compound  system  theory  remark  result
aqueous cleavage of the Si-O bond of Si(OH)3-OH by water (helped by H3PO4)  microsolvated by 3 extra waters, 1 mol/L etchant, associative route  r²SCAN-D4/SMD//B3LYP-D4  this method missed its lab check  free energy of activation ΔG_act (25 °C, max. rise from reactants or any prior minimum) 68.1 kJ/mol; log10 of the Eyring rate constant per bond (s⁻¹) at 25 °C and 1 M etchant 0.9
breaking of the Ge-O bond in a cluster model of GeO2, Ge(OH)F2-OGe(OH)3, on reaction with OH⁻ in the aqueous phase  microsolvated by 3 extra waters, 1 mol/L etchant, associative route  LC-ωPBE-D3(BJ)/SMD//B3LYP-D4  this method missed its lab check  free energy of activation ΔG_act (25 °C, max. rise from reactants or any prior minimum) 58.2 kJ/mol; log10 of the Eyring rate constant per bond (s⁻¹) at 25 °C and 1 M etchant 2.6
aqueous cleavage of the Si-O bond of SiF3-OSO2OH (a cluster model of SiO2 in sulfuric acid) by F⁻  microsolvated by 3 extra waters, 1 mol/L etchant, associative route  r²SCAN-D4/SMD//B3LYP-D4  this method missed its lab check  free energy of activation ΔG_act (25 °C, max. rise from reactants or any prior minimum) 20.2 kJ/mol; log10 of the Eyring rate constant per bond (s⁻¹) at 25 °C and 1 M etchant 9.2
Si–Si bond scission in Si(SiH3)2(OH)-SiH3 (Si cluster model) by aqueous HF in the presence of HCl  3 more explicit waters, c(etchant) = 1 mol/L, etchant preassembled, direct reaction with no adduct, alternative to the lowest route found  PBE0-D3(BJ)/SMD//B3LYP-D4  this method missed its lab check  free energy of activation ΔG_act (25 °C, max. rise from reactants or any prior minimum) 131.0 kJ/mol
the aqueous cleavage of the Ge-H bond of Ge(GeH3)2(OH)-H (a cluster model of germanium) by HF  3 further explicit waters, etchant at 1 mol/L, direct path with no adduct  ωB97M-V/C-PCM//B3LYP-D4  this method missed its lab check; ωB97M-V's barriers for Ge and SiGe are far above those from measured etch rates  free energy of activation ΔG_act (25 °C, max. rise from reactants or any prior minimum) 129.0 kJ/mol; log10 of the Eyring rate constant per bond (s⁻¹) at 25 °C and 1 M etchant -9.8
breaking of the silicon–oxygen bond of Si(OSiH3)F2-OSiH3, a cluster mimicking SiO2, by the F⁻ anion with the NH4⁺ cation in water  with 3 extra waters treated explicitly, 1 mol L⁻¹ preassembled etchant, via an associative path other than the lowest path identified  r²SCAN-D4/SMD//B3LYP-D4  this method missed its lab check  free energy of activation ΔG_act (25 °C, max. rise from reactants or any prior minimum) 38.5 kJ/mol
Si–N bond cleavage in Si(NH2)3-N(CH3)2 (a cluster model of SiCN) by HF together with H3O⁺ in aqueous solution  3 additional explicit water molecules, 1 M preassociated etchant, associative pathway  ωB97M-V/SMD//B3LYP-D4  this method missed its lab check; probably overstates the barrier, as another protonated group would leave first; ωB97M-V's Si-N barriers are far below those from measured etch rates  free energy of activation ΔG_act (25 °C, max. rise from reactants or any prior minimum) 45.2 kJ/mol; log10 k (Eyring, per bond, k in s⁻¹, 25 °C, 1 M preassociated etchant) 4.9
hydrolytic Si–N scission by the acid H3O⁺(aq) in a Si(NH2)(OH)2-N(SiH3)2 cluster representing silicon nitride  microsolvated by 3 extra waters, 1 mol/L etchant, associative route  LC-ωPBE-D3(BJ)/SMD//B3LYP-D4  this method missed its lab check; ωB97M-V's Si-N barriers are far below those from measured etch rates  free energy of activation ΔG_act (25 °C, max. rise from reactants or any prior minimum) 31.5 kJ/mol; log10 of the Eyring rate constant per bond (s⁻¹) at 25 °C and 1 M etchant 7.3
the aqueous cleavage of the Si-O bond of Si(OH)3-OGe(OH)3 (a cluster model of SiGe's oxide) by HF2⁻  3 further explicit waters, etchant at 1 mol/L, associative path  LC-ωPBE-D3(BJ)/SMD//B3LYP-D4  this method missed its lab check  free energy of activation ΔG_act (25 °C, max. rise from reactants or any prior minimum) 50.7 kJ/mol; log10 of the Eyring rate constant per bond (s⁻¹) at 25 °C and 1 M etchant 3.9
In–N bond oxidation in In(OH)2(H2O)-NH2 (InN cluster model) by aqueous Br2  1 M etchant, +3 explicit H2O, multi-step oxidation  LC-ωPBE-D3(BJ)/SMD//B3LYP-D4  this method missed its lab check; rough, as its top isn't a saddle; the metal has fewer neighbors than in many solids, so may react far more easily than its film; the metal may hold too few waters; ωB97M-V's barriers on metals are below measured ones  free energy of activation ΔG_act (25 °C, max. rise from reactants or any prior minimum) 69.8 kJ/mol; log10 of the Eyring rate constant per bond (s⁻¹) at 25 °C and 1 M etchant 0.6
Si-O scission by HF(aq) + H3O⁺(aq) in Si(OH)3-OHf(OH)3 (Hf silicate cluster)  3 additional explicit water molecules, 1 M preassociated etchant, associative pathway  ωB97M-V/C-PCM//B3LYP-D4  this method missed its lab check; the metal has fewer neighbors than in many solids, so may react far more easily than its film; the metal may hold too few waters; forms with a further bridge, which can be much lower, were left out  free energy of activation ΔG_act (25 °C, max. rise from reactants or any prior minimum) 53.5 kJ/mol; log10 k (Eyring, per bond, k in s⁻¹, 25 °C, 1 M preassociated etchant) 3.4
aqueous cleavage of the Ge-O bond of Ge(OH)3-OSiH3 (a cluster model of SiGe's oxide) by two HF  3 additional explicit water molecules, 1 M preassociated etchant, associative pathway  PBE0-D3(BJ)/SMD//B3LYP-D4  this method missed its lab check  free energy of activation ΔG_act (25 °C, max. rise from reactants or any prior minimum) 54.5 kJ/mol; log10 k (Eyring, per bond, k in s⁻¹, 25 °C, 1 M preassociated etchant) 3.2
aqueous cleavage of the Sn-O bond of Sn(CH3)(OH)2-OSn(OH)2CH3 (a cluster model of a tin-oxo resist) by H2PO4⁻  3 added explicit waters, c(etchant) = 1 mol/L, via initial addition of the new group to the metal  r²SCAN-D4/SMD//B3LYP-D4  this method missed its lab check; the metal has fewer neighbors than in many solids, so may react far more easily than its film; the metal may hold too few waters; ωB97M-V's barriers on metals are below measured ones; forms with a further bridge, which can be much lower, were left out  free energy of activation ΔG_act (25 °C, max. rise from reactants or any prior minimum) 43.0 kJ/mol; log10 of the Eyring rate constant per bond (s⁻¹) at 25 °C and 1 M etchant 5.3
aqueous cleavage of the Hf-O bond of Hf(OH)3-OSi(OH)3 (a cluster model of a silicate of Hf) by water  3 extra explicit H2O, pure water, hydrolysis reaction  ωB97M-V/SMD//B3LYP-D4  this method missed its lab check; the metal has fewer neighbors than in many solids, so may react far more easily than its film; the metal may hold too few waters; ωB97M-V's barriers on metals are below measured ones; forms with a further bridge, which can be much lower, were left out  free energy of activation ΔG_act (25 °C, max. rise from reactants or any prior minimum) 54.5 kJ/mol; common logarithm of the transition-state theory (TST) rate per bond per second in pure water at 25 °C 3.3
Si–Si bond cleavage in the SiGe cluster model SiH(GeH3)(SiH3)-SiH3 by F⁻ in aqueous solution  3 additional explicit waters, etchant concentration 1 mol/L, associative mechanism, alternative to the lowest-energy path located  ωB97M-V/SMD//B3LYP-D4  this method missed its lab check  free energy of activation ΔG_act (25 °C, max. rise from reactants or any prior minimum) 127.0 kJ/mol
aqueous silicon–hydrogen bond oxidation in the Si(GeH3)2(OH)–H cluster model of SiGe with H2O2 as the oxidant  1 M etchant, +3 explicit H2O, multi-step oxidation  LC-ωPBE-D3(BJ)/SMD//B3LYP-D4  this method missed its lab check  free energy of activation ΔG_act (25 °C, max. rise from reactants or any prior minimum) 138.2 kJ/mol; log10 of the Eyring rate constant per bond (s⁻¹) at 25 °C and 1 M etchant -11.4
the aqueous cleavage of the Si-O bond of SiH2(OSiH3)-OSiH3 (a cluster model of hydrogen silsesquioxane) by OH⁻  3 further explicit waters, etchant at 1 mol/L, associative path  PBE0-D3(BJ)/SMD//B3LYP-D4  this method missed its lab check  free energy of activation ΔG_act (25 °C, max. rise from reactants or any prior minimum) 42.4 kJ/mol; log10 of the Eyring rate constant per bond (s⁻¹) at 25 °C and 1 M etchant 5.4
aqueous cleavage of the Si-O bond of Si(OH)2-O in the ring Si(OH)2O(Si(OH)2O)2 (a cluster model of strained SiO2) by OH⁻  microsolvated by 3 extra waters, 1 mol/L etchant, associative route  LC-ωPBE-D3(BJ)/SMD//B3LYP-D4  this method missed its lab check  free energy of activation ΔG_act (25 °C, max. rise from reactants or any prior minimum) 53.8 kJ/mol; log10 of the Eyring rate constant per bond (s⁻¹) at 25 °C and 1 M etchant 3.4
the aqueous cleavage of the Si-H bond of Si(OH)F2-H by OH⁻  3 further explicit waters, etchant at 1 mol/L, an alternative to the lowest path found, associative path  DLPNO-CCSD(T)/CBS//B3LYP-D4 plus ωB97M-V/SMD solvation  this method missed its lab check  free energy of activation ΔG_act (25 °C, max. rise from reactants or any prior minimum) 98.0 kJ/mol
the aqueous cleavage of the Si-N bond of Si(OH)2-NH in the ring Si(OH)2NH(SiH2NH)3 (a cluster model of silicon nitride) by HF2⁻  3 further explicit waters, etchant at 1 mol/L, an alternative to the lowest path found, associative path  ωB97M-V/SMD//B3LYP-D4  this method missed its lab check; ωB97M-V's Si-N barriers are far below those from measured etch rates  free energy of activation ΔG_act (25 °C, max. rise from reactants or any prior minimum) 60.5 kJ/mol
aqueous etch step in which the Si-O bond of the Hf-silicate cluster Si(OH)3-OHf(OH)3 is acid-hydrolyzed with H3O⁺  microsolvated by 3 extra waters, 1 mol/L etchant, associative route  LC-ωPBE-D3(BJ)/SMD//B3LYP-D4  this method missed its lab check; the metal has fewer neighbors than in many solids, so may react far more easily than its film; the metal may hold too few waters; forms with a further bridge, which can be much lower, were left out  free energy of activation ΔG_act (25 °C, max. rise from reactants or any prior minimum) 72.8 kJ/mol; log10 of the Eyring rate constant per bond (s⁻¹) at 25 °C and 1 M etchant 0.0
the aqueous cleavage of the Ge-Si bond of GeH(SiH3)2-SiH3 (a cluster model of SiGe) by water  3 further explicit waters, in pure water, an alternative to the lowest path found, direct path with no adduct  ωB97M-V/C-PCM//B3LYP-D4  this method missed its lab check; rough, as a constrained structure stands in for a saddle; ωB97M-V's barriers for Ge and SiGe are far above those from measured etch rates  free energy of activation ΔG_act (25 °C, max. rise from reactants or any prior minimum) 223.7 kJ/mol
aqueous cleavage of the Ge-O bond of GeH(GeH3)2-OH (a cluster model of germanium) by H2O2 (keeping its O-O bond)  microsolvated by 3 extra waters, 1 mol/L etchant, associative route  ωB97M-V/SMD//B3LYP-D4  this method missed its lab check  free energy of activation ΔG_act (25 °C, max. rise from reactants or any prior minimum) 99.6 kJ/mol; log10 of the Eyring rate constant per bond (s⁻¹) at 25 °C and 1 M etchant -4.6; log k_2 (Eyring, per bond, k_2 in M⁻¹ s⁻¹, 25 °C, infinite dilution) -4.6
the aqueous cleavage of the Si-B bond of SiH2(OH)-BH3⁻ (a cluster model of boron-doped silicon) by HF  3 further explicit waters, etchant at 1 mol/L, direct path with no adduct  DLPNO-CCSD(T)/CBS//B3LYP-D4 plus ωB97M-V/SMD solvation  this method missed its lab check  free energy of activation ΔG_act (25 °C, max. rise from reactants or any prior minimum) 81.5 kJ/mol; log10 of the Eyring rate constant per bond (s⁻¹) at 25 °C and 1 M etchant -1.5
aqueous Si-Ge scission with F⁻ as the etching species (SiH2(OH)-Ge(SiH3)3 cluster for SiGe)  3 additional explicit waters, etchant concentration 1 mol/L, direct mechanism with no adduct formation, alternative to the lowest-energy path located  r²SCAN-D4/SMD//B3LYP-D4  this method missed its lab check; ωB97M-V's barriers for Ge and SiGe are far above those from measured etch rates  free energy of activation ΔG_act (25 °C, max. rise from reactants or any prior minimum) 76.4 kJ/mol
the aqueous cleavage of the Si-N bond of Si(NH2)3-NHSi(CH3)3 (a cluster model of SiCN) by HF with H3O⁺  3 further explicit waters, etchant at 1 mol/L, its parts already together, associative path  ωB97M-V/C-PCM//B3LYP-D4  this method missed its lab check; probably overstates the barrier, as another protonated group would leave first; ωB97M-V's Si-N barriers are far below those from measured etch rates  free energy of activation ΔG_act (25 °C, max. rise from reactants or any prior minimum) 53.4 kJ/mol; log10 k (Eyring, per bond, k in s⁻¹, 25 °C, 1 M preassociated etchant) 3.4
the aqueous cleavage of the Y-O bond of YF2(H2O)-OY(OH)2(H2O) (a cluster model of Y2O3) by F⁻  3 further explicit waters, etchant at 1 mol/L, a path on which the metal first binds the new group  PBE0-D3(BJ)/SMD//B3LYP-D4  this method missed its lab check; the metal has fewer neighbors than in many solids, so may react far more easily than its film; the metal may hold too few waters; ωB97M-V's barriers on metals are below measured ones; forms with a further bridge, which can be much lower, were left out  free energy of activation ΔG_act (25 °C, max. rise from reactants or any prior minimum) 38.7 kJ/mol; log10 of the Eyring rate constant per bond (s⁻¹) at 25 °C and 1 M etchant 6.0
attack of F⁻(aq) that cleaves the Al–O linkage in Al(OH)2(H2O)–OSi(OH)3 (a molecular model of aluminum silicate)  3 added explicit waters, c(etchant) = 1 mol/L, via initial addition of the new group to the metal  ωB97M-V/SMD//B3LYP-D4  this method missed its lab check; the metal has fewer neighbors than in many solids, so may react far more easily than its film; the metal may hold too few waters; ωB97M-V's barriers on metals are below measured ones; forms with a further bridge, which can be much lower, were left out  free energy of activation ΔG_act (25 °C, max. rise from reactants or any prior minimum) 67.6 kJ/mol; log10 of the Eyring rate constant per bond (s⁻¹) at 25 °C and 1 M etchant 1.0
aqueous cleavage of the Si-Si bond of Si(OH)-Si across the dimer of a nine-atom cage cut from Si(100) and capped with H (a cluster model of silicon) by F⁻  microsolvated by 3 extra waters, 1 mol/L etchant, associative route  r²SCAN-D4/SMD//B3LYP-D4  this method missed its lab check  free energy of activation ΔG_act (25 °C, max. rise from reactants or any prior minimum) 69.5 kJ/mol; log10 of the Eyring rate constant per bond (s⁻¹) at 25 °C and 1 M etchant 0.6
rupture of the Si–N linkage of Si(NH2)3–N(SiH3)2 (a molecular model of silicon nitride) by HF and H3O⁺ acting together in water  with 3 extra waters treated explicitly, 1 mol L⁻¹ preassembled etchant, via an associative path other than the lowest path identified  r²SCAN-D4/SMD//B3LYP-D4  this method missed its lab check; ωB97M-V's Si-N barriers are far below those from measured etch rates  free energy of activation ΔG_act (25 °C, max. rise from reactants or any prior minimum) 79.7 kJ/mol
aqueous cleavage of the Si-O bond of Si(OH)2-O in the ring Si(OH)2O(Si(OH)2O)3 (a cluster model of SiO2) by water  associative mechanism in pure water, 3 extra explicit H2O, alternative to the lowest-energy path found  ωB97M-V/C-PCM//B3LYP-D4  this method missed its lab check  free energy of activation ΔG_act (25 °C, max. rise from reactants or any prior minimum) 85.1 kJ/mol
aqueous-phase rupture of the W–O linkage in WO2(OH)-OWO2OH, a cluster mimicking WO3, by a pair of HF molecules  with 3 extra waters treated explicitly, 1 mol L⁻¹ preassembled etchant, metal first coordinates the incoming group  LC-ωPBE-D3(BJ)/SMD//B3LYP-D4  this method missed its lab check; rough, as its top isn't a saddle; the metal has fewer neighbors than in many solids, so may react far more easily than its film; the metal may hold too few waters; ωB97M-V's barriers on metals are below measured ones; forms with a further bridge, which can be much lower, were left out  free energy of activation ΔG_act (25 °C, max. rise from reactants or any prior minimum) 47.9 kJ/mol; log10 k (Eyring, per bond, k in s⁻¹, 25 °C, 1 M preassociated etchant) 4.4